Calculated properties

With r2SCAN with HSE06 band edges, we obtain for largely disordered HfNi on amorphous ZrO2 with 7 O/nm² between them (remark: a learned potential made the glass; doubtful) a barrier height ΦBp of 4.171 eV. Calculations on RuO2 on AlN(000-1) with r2SCAN meta-GGA yield an interfacial energy γ of -3.01 J/m^2. Calculations on orthorhombic ZrSi2(001) on hexagonal CdS(10-10) with r2SCAN+rVV10 with HSE06 band edges (remark: this method failed a lab check: a barrier's change between two metals on one substrate) yield a barrier height ΦBn of 0.36 eV and a barrier height ΦBp of 1.83 eV. Calculations on 1L-MoSe2 on an As(01-12) electrode with r2SCAN+rVV10 with HSE06 band edges (remark: this method failed a lab check: a barrier's change between two contacts, against spectra) yield a barrier height ΦBn of 0.661 eV and a barrier height ΦBp of 1.144 eV. With r2SCAN meta-GGA, we obtain for Nb6C5 on c-BN(110) an interfacial energy γ of 4.42 J/m^2. Calculations on the Ti3Pd5–c-BN(001) interface with r2SCAN with HSE06 band edges (remark: this method failed its lab check) yield a barrier height ΦBn of 3.15 eV and a barrier height ΦBp of 2.63 eV. Calculations on trigonal CaIr2P2(0001) on a tetragonal MgH2(110) substrate with r2SCAN+rVV10 yield a W_sep of 1.43 J/m^2, a shortest distance across the interface of 1.47 angstrom and an interface dipole of 0.82 eV. Calculations on crystalline Ir3Tc on amorphous ZrO2 with 7 O/nm² between them with r2SCAN meta-GGA (remark: a learned potential made the glass) yield a Φm of the separated electrode of 6.360 eV and a W_sep (unrelaxed) of 2.015 J/m^2. With r2SCAN meta-GGA, we obtain for the PtSi–Si(111) interface, with segregated B an interfacial energy γ of 0.92 J/m^2. With HSE06+SOC, we obtain for GaAs/In0.625Ga0.375As0.125P0.875 on GaAs(001) a conduction band offset ΔEc (positive if lower in GaAs) of -0.031 eV, a valence band offset ΔEv (positive if lower in In0.625Ga0.375As0.125P0.875) of 0.305 eV, a calculated band gap Eg of GaAs of 1.304 eV and a calculated band gap Eg of In0.625Ga0.375As0.125P0.875 of 1.579 eV. Calculations on cubic ZnS(100) on a cubic SrN2O6(100) substrate with r2SCAN+rVV10 yield a W_sep of 0.64 J/m^2, a shortest distance across the interface of 2.25 angstrom and an interface dipole of 1.09 eV. Calculations on cubic PtSn2(110) on tetragonal SnO2(100) with r2SCAN+rVV10 with HSE06 band edges (remark: this method failed a lab check: a barrier's change between two metals on one substrate) yield a barrier height ΦBn of 0.04 eV and a barrier height ΦBp of 2.82 eV. With r2SCAN with HSE06 band edges, we obtain for the Eu–GaAs(001) interface (remark: this method failed a lab check: a barrier's change between two contacts on one III–V crystal; this method failed a lab check: a barrier's change between two nitrides or other such compounds on Si or Ge) a barrier height ΦBn of 0.37 eV and a barrier height ΦBp of 0.85 eV. Calculations on the TaNi2Ga–O-terminated diamond(110) interface with r2SCAN with HSE06 band edges (remark: this method failed its lab check) yield a barrier height ΦBn of 3.23 eV and a barrier height ΦBp of 2.07 eV. Calculations on NiAs on AlN(10-10) with r2SCAN with HSE06 band edges (remark: this method failed its lab check) yield a barrier height ΦBn of 3.01 eV and a barrier height ΦBp of 2.60 eV. Calculations on the Ni2Si–CdS(0001) interface with r2SCAN meta-GGA yield an interfacial energy γ of 1.38 J/m^2. Calculations on the In3Pt–amorphous SiO2 interface with r2SCAN with HSE06 band edges (remark: a learned potential made the glass; doubtful) yield a barrier height ΦBp of 5.238 eV. With r2SCAN meta-GGA, we obtain for the NiSi2–SiGe(001) interface an interfacial energy γ of 0.90 J/m^2. With r2SCAN with HSE06 band edges, we obtain for the TaPt2–InP(110) interface (remark: this method failed its lab check) a barrier height ΦBn of 0.16 eV and a barrier height ΦBp of 1.18 eV. Calculations on Sn(100) deposited on B2O3(01−11) (trigonal boria type) with r2SCAN+rVV10 with HSE06 band edges yield a barrier height ΦBn of 3.04 eV. With r2SCAN meta-GGA, we obtain for CrCo2Ga on Ge(001) an interfacial energy γ of 1.28 J/m^2. With r2SCAN meta-GGA, we obtain for the Cr–BP(110) interface an interfacial energy γ of 2.19 J/m^2. With HSE06+SOC, we obtain for the In0.0625Ga0.9375As/Al0.625Ga0.375As heterojunction (substrate: GaAs(001)) a conduction band offset ΔEc (positive if lower in In0.0625Ga0.9375As) of 0.376 eV, a valence band offset ΔEv (positive if lower in Al0.625Ga0.375As) of 0.387 eV, a calculated band gap Eg of In0.0625Ga0.9375As of 1.191 eV and a calculated band gap Eg of Al0.625Ga0.375As of 1.955 eV. Calculations on tetragonal Bi2OS2(001) on a tetragonal Cu2ZnGeTe4(001) substrate with r2SCAN+rVV10 yield a W_sep of 0.38 J/m^2 and a shortest distance across the interface of 2.30 angstrom. With dielectric-dependent PBE0, we obtain for the amorphous Nd0.6B0.4O1.09N0.27/GaN interface (remark: a learned potential made the glass; 4f levels left out) a calculated band-gap energy of the gate insulator of 5.191 eV. With r2SCAN+rVV10, we obtain for Fd-3m LuIr2(110) on P2/c Lu2WO6(001) a shortest distance across the interface of 2.11 angstrom and an interface dipole of 0.53 eV. With r2SCAN+rVV10 with HSE06 band edges, we obtain for the rhombohedral RbDyS2(10-11)/orthorhombic In4Se3(100) heterojunction (remark: 4f levels left out) a valence band offset ΔEv (positive if lower in In4Se3) of -1.20 eV and a conduction band offset ΔEc (positive if lower in In4Se3) of 1.32 eV. Calculations on the cubic CdSe(110)/orthorhombic ZrO2(110) heterojunction with r2SCAN+rVV10 with HSE06 band edges yield a valence band offset ΔEv (positive if lower in ZrO2) of 1.96 eV and a conduction band offset ΔEc (positive if lower in ZrO2) of -2.15 eV. Calculations on orthorhombic CaPtO3(110) on a monoclinic ScNbO4(110) substrate with r2SCAN+rVV10 yield a W_sep of 2.76 J/m^2, a shortest distance across the interface of 1.97 angstrom and an interface dipole of 0.10 eV. Calculations on ErAs on Ge(110) with r2SCAN meta-GGA yield an interfacial energy γ of 0.88 J/m^2. Calculations on the TaSi2–Si(001) interface, with segregated C with r2SCAN with HSE06 band edges (remark: this method failed its lab check) yield a barrier height ΦBn of 0.65 eV and a barrier height ΦBp of 0.47 eV. With r2SCAN+rVV10, we obtain for Cu(001) deposited on Bi2O3(010) (bismite type) an interface spacing of 1.83 angstrom.